DFT results

compound & symmetry & theory & shear modulus [GPa] & Young's modulus [GPa] \\
\hline
Sc5Co2Bi & P4/mmm & r2SCAN+rVV10 & 46 & 114 \\
Ruddlesden-Popper Ba$_2$SnO$_4$ & - & DFT (r2SCAN) & 56 & 143 \\
awaruite (FeNi$_3$) & - & DFT (r2SCAN) & 106 & 272 \\
cubic TaRu$_4$Al$_3$ & Im$\bar{3}$m, cubic & DFT (r2SCAN) & 123 & 315 \\
cubic Zn$_8$TeSe$_7$ & F$\bar{4}$3m, cubic & DFT (r2SCAN) & 29 & 76 \\
tetragonal Ba$_4$PbTi$_2$SnO$_{12}$ & P4/mmm, tetragonal & DFT (r2SCAN) & 98 & 245 \\
cubic Zr$_3$NbN & Pm$\bar{3}$m, cubic & DFT (r2SCAN) & 82 & 210 \\
triclinic WTe$_3$O$_{12}$ & P$\bar{1}$, triclinic & r2SCAN+rVV10 & 116 & 254 \\
orthorhombic Ti$_2$WB$_2$ & Cmmm, orthorhombic & DFT (r2SCAN) & 155 & 381 \\
tetragonal Ni$_9$Ge$_2$Si & P4/mmm, tetragonal & DFT (r2SCAN) & 104 & 271 \\
cubic Er$_2$RuIr & Fm$\bar{3}$m, cubic & DFT (r2SCAN) & 66 & 172 \\
tetragonal Al$_2$WO$_6$ & P4$_2$/mnm, tetragonal & DFT (r2SCAN) & 144 & 361 \\
Ga7AlSb8 & F-43m & r2SCAN+rVV10 & 34 & 86 \\
cubic LiZr$_3$O & Pm$\bar{3}$m, cubic & DFT (r2SCAN) & 46.3 & 123 \\